Simulation summary

compound & space group & system & functional & RMS displacement of Ag along one axis at 298 K (r2SCAN) [Å] \\
\hline
chalcopyrite AgGaSe2 & I-42d & element: Ag & r²SCAN, harmonic & 0.182 \\